| formula | space group | system | theory | remark | result |
|---|---|---|---|---|---|
| tetragonal Sc₃Y₂ | I4/mmm | - | DFT (PBEsol) | - | unit cell dimension a 3.362 angstrom; unit-cell edge length c 23.34 angstrom |
| trigonal B₄P₃As(11-20) slab | P3m1 | 6.5 Å film | DFT-LDA | doubtful: it includes the strain energy of another functional's geometry | E_surf 1.87 J/m2 |
| tetragonal Ni₂PtSc₃(101) slab | P4/mmm | 12.0 Å film | r2SCAN meta-GGA | - | E_surf 1.84 J/m2 |
| tetragonal Al₂In₃Sb₅ | I-4m2 | - | HSE06 hybrid DFT | - | E_f -0.24 eV per atom |
| monoclinic BeHg₃CdSTe₄ | Pm | - | DFT (PBEsol) | - | cell volume per atom 30.0 A^3/atom |
| cubic Ga₄AlMn₃Co₈ | Pm-3m | - | HSEsol | - | magnetic moment 1.26 μ_B/atom |
| tetragonal Al₂Ga₃As₂Sb₃(100) slab | I-4m2 | 4.2 Å film | DFT (PBEsol) | doubtful: the cells may differ in a second way, such as a distortion that only some of them made, so their differences needn't come from the stated change | ionization potential 4.89 eV |
| trigonal Al₂ScSi₂(0001) slab | P-3m1 | 12.3 Å film | r2SCAN meta-GGA | - | E_surf 0.98 J/m2 |
| K2PbSn2Se4 | C2/m | (010) surface, 6.2 Å film | HSE06 hybrid DFT | - | E_surf 0.30 J/m2 |
| rocksalt indium(III) phosphide | Fm-3m | substitutional platinum impurity at the indium site, 1 in 16 | HSE06 hybrid DFT | - | electronic DOS in a window of about ±0.4 eV centered on the Fermi energy 0.345 states/eV per atom |
| Hf3Cr3As2P | P-6 | - | r2SCAN+rVV10 | - | electronic DOS in a window of about ±0.4 eV centered on the Fermi energy 0.711 states/eV per atom; mixing energy relative to HfCrP and HfCrAs in the P-62m structure 13.81 meV/atom |
| trigonal MoNb₂TaC₂ | P3m1 | substitutional nitrogen impurity at the carbon site (next to 6 Nb), 1 in 8 | r2SCAN+SOC | - | electronic DOS in a window of about ±0.4 eV centered on the Fermi energy 0.374 states/eV per atom |
| monoclinic Zn₂Ba₂PAsO | Cm | substitutional mercury impurity at the zinc site (site 2 of 2), 1 in 8 | DFT-LDA | doubtful: it includes the strain energy of another functional's geometry | substitution energy E_sub 0.73 eV |
| monoclinic Pb₇S₃SeTe₃ | Cm | neutral tellurium vacancy (site 1 of 3), 42-atom cell | HSE06 hybrid DFT | - | calculated maximum gap around the Fermi energy 0.482 eV; calculated electronic gap between occupied and empty levels 0.283 eV |
| rhombohedral Al₃Ga₄Sb₇ | R3 | neutral aluminum vacancy, 28-atom cell, from the pure elements | DFT (PBEsol) | - | formation energy 2.25 eV |
| orthorhombic GaCu₂Pt₅ | Pbam | - | PET-OMAD-S (machine-learned potential) | without LO-TO splitting | highest-frequency Γ mode without LO–TO splitting 214 cm⁻¹ |